crystal & symmetry & case & theory & remark & result \\
\hline
4H-SiC & P63mc & Er on C's site, 4H polytype, quasi-cubic (k) C site, charge +2, 1 unpaired electron, Er relaxed off the site & r2SCAN & - & off-centre shift of erbium relative to the lattice site 0.99 Å \\
the reaction MoN(CO)3* → MoN(CO)2* + CO* on Mo/N-terminated β-Mo2N(001) & - & - & r2SCAN+rVV10//rev-vdW-DF2 & this method puts whole depositions too far uphill & reaction energy for separately adsorbed reactants and products -0.51 eV \\
Rh(CH$_2$CHCH$_2$)$_3$* dissociation into Rh(CH$_2$CHCH$_2$)$_2$* and CH$_2$CHCH$_2$* on Rh(111) & - & - & harmonic transition-state theory on RPBE//rev-vdW-DF2 & it probably has a faster way to split; the saddle is mainly another motion than the bond's breaking; the reactant is unbound in this method, so this means little & 200 °C forward rate constant, log10(k/s⁻¹) 6.6; 300 °C forward rate constant, log10(k/s⁻¹) 7.7; 400 °C forward rate constant, log10(k/s⁻¹) 8.4 \\
zinc oxide & P6$_3$mc & 30° Shockley partial dislocation on the basal plane, Burgers vector 1/3⟨1-100⟩, line along ⟨11-20⟩, glide plane (0001), core structure: glide set, unreconstructed, dipole array with cores 15 Å apart & dielectric-dependent r2SCAN hybrid on r2SCAN geometries & the same calculation in HSE06 missed its lab check & highest occupied level relative to the bulk VBM, over both cores (bulk band gap 3.36 eV) 1.06 eV; lowest unoccupied level relative to the bulk VBM (over both cores, bulk band gap 3.36 eV) 3.09 eV \\
the aqueous conversion of [Ca(C2O4)(H2O)6] (dodecahedral, singlet, ligand bound by 2 carboxyl O) to [Ca(C2O4)(H2O)4] (octahedral, singlet, ligand bound by 2 carboxyl O) & - & balanced by liquid water; ligand, in any protonation state: oxalate & ωB97M-V/SMD//B3LYP-D4 with no outer waters & not checked against measurements & standard ΔG at 25 °C 1.6 kJ/mol \\
transition state of the gas-phase reaction MoH2Cp2 + SiF(OSiH3)3 → MoHCp2F + SiH(OSiH3)3 & - & singlet path; second reactant: a molecular model of a fluoride; surface modeled: silica & ωB97X-D3(BJ) & - & length of the Mo-H bond being cleaved 2.33 Å; bond order (Mayer) of the Mo–H bond undergoing cleavage 0.23; length of the Si-F bond being cleaved 1.79 Å; bond order (Mayer) of the Si–F bond undergoing cleavage 0.65; distance between the Mo and F atoms of the bond being made 2.51 Å; MBO(Mo···F) for the bond being formed 0.20 \\
intermediate in the aqueous oxidation of the Ge-Ge bond of GeH(OH)2-GeH3 (a cluster model of germanium) by HO2⁻ & - & 3 further explicit waters, etchant at 1 mol/L, multistep oxidation; at this point: adduct & ωB97M-V/SMD//B3LYP-D4 & - & Ge-Ge WBO (bond to leaving group) 0.90; charge of the central Ge in Knizia's intrinsic atomic orbital scheme 1.04 e; leaving-germanium IAO charge 0.21 e \\
Au3 Rb2 & Immm & relaxed using the r2SCAN functional, a the shortest axis and c the longest & r2SCAN with spin–orbit coupling + Boltzmann transport with a constant mean free path & the same calculation in r2SCAN missed its lab check; so anisotropic that a polycrystal's value can lie far from the mean & effective carrier density derived from the magnitude of the averaged Hall coefficient at 295 K 1.75 ×10²² cm⁻³; Hall mobility per nm of mean free path at 295 K 1.16 cm²/Vs \\
bare, unpassivated (001) surface of the C54 polymorph of TiSi$_2$ & - & surface Si atom (bonded to 2 Si and 3 Ti, and to O of the adsorbate; 0.1 Å below the adsorbate-free surface's top heavy atom) beside reacted H2O2 (split into OH (on Ti) and OH (on Si and Ti)), 0.64 nm⁻² coverage & PBEsol ΔSCF on r2SCAN+rVV10 geometries & its lab check passed, but had no case like this; the thin slab distorts; the surface is metastable, as it has a lower form; other products may be lower & binding energy E$_b$ of the silicon 2p3/2 level with respect to the Fermi energy after calibration to one experimental line 100.09 eV; Si 2p3/2 relative binding energy (substrate line set to zero) 0.93 eV \\
surface decomposition of SiBrN(CH$_3$)$_2$* to SiN(CH$_3$)$_2$* + Br* on the Si termination of tetragonal-phase MoSi$_2$(112) & - & - & optB88-vdW//rev-vdW-DF2 & the same calculation in rev-vdW-DF2 missed its lab check & E$_a$ from the adsorbed reactant 0.30 eV \\
InGaZnO4 & P2/m & Mg on Zn's site next to a vacancy of O, with its cations ordered, on the O site with 3 In + 1 Zn neighbours at a mean 2.12 Å, net spin 1 μB at charge +1 and 0 μB at charge 0, in a metastable form at charge 0 & HISS & one charge is never the lowest (negative U); the pair isn't bound at some charges; such barriers missed their lab check, and real ones can be far lower & E$_b$,n (classical, CC diagram, q = +1 before capture) 0.01 eV; Marcus barrier for electron capture in charge state +1 0.01 eV; classical barrier for hole capture at charge state 0 (configuration-coordinate diagram) 1.11 eV; Marcus-theory energy barrier to hole capture, initial charge 0 1.19 eV \\
diamond cubic silicon & - & Pt–vacancy pair, charge -2, atom: Si with 3 Si at 2.37 to 2.46 Å and 1 Pt at 2.56 Å, 2.0 Å from the defect & r2SCAN ΔSCF & such values missed their lab check; one k-point can split like atoms by about 0.3 eV; the frozen core may make Si's shifts 10 to 20% too large & binding-energy shift of the Si 2p photoemission peak from its position in the defect-free material -0.53 eV; initial-state Si 2p binding-energy shift with respect to the pristine crystal -0.36 eV; final-state contribution to the Si 2p core-level shift relative to the perfect crystal -0.17 eV \\
electron-attachment-induced cleavage of vapor-phase TaOBr$_2$ into neutral TaBr$_2$ and the atomic oxygen anion & - & - & B2GP-PLYP-D3(BJ)//ωB97X-D3(BJ) & not checked against measurements; a ground state's spin is unsure & thermodynamic threshold (T = 0 K) 6.92 eV \\
polar o-ZrO$_2$ with 12.5% of the cations replaced by Dy and 3.12% of the O sites left vacant as compensation & - & mechanically free, single Zr$_{28}$Dy$_4$O$_{62}$ SQS, monodomain, long axis as 1, polarization as 3, sign of P taken from the fluorite reference & PBEsol & not checked against measurements; a more distorted form of the stress-free polar phase is lower & elastic stiffness C$_{44}$ 66 GPa; elastic stiffness C$_{55}$ 65 GPa; elastic stiffness C$_{66}$ 95 GPa \\
bare (010) surface of NiSi (space group Pnma, b < a and b < c) & - & surface Si atom (bonded to 4 Ni and Si, and to Ge of the adsorbate; 0.1 Å above the adsorbate-free surface's top heavy atom) beside reacted GeH4 (split into GeH3 (on Ni and Si) and H (on Si)), 0.89 nm⁻² coverage & r2SCAN on r2SCAN+rVV10 geometries & the thin slab distorts; the surface is metastable, as it has a lower form; other products may be lower & Si Bader charge (ground state) 0.38 e; QTAIM charge of Si in the presence of the core hole, including the hole's charge -0.52 e \\
polar orthorhombic (Pca21) HfO2 & - & (101) film at +1% biaxial strain, single domain, axis 1 the long one and 3 along the polarization as counted from fluorite & LDA & not checked against measurements & piezoelectric modulus e$_{33}$ -1.39 C/m²; piezoelectric modulus e$_{31}$ -1.42 C/m²; piezoelectric modulus e$_{32}$ -1.29 C/m²; piezoelectric modulus e$_{15}$ -0.18 C/m²; piezoelectric modulus e$_{24}$ 0.74 C/m² \\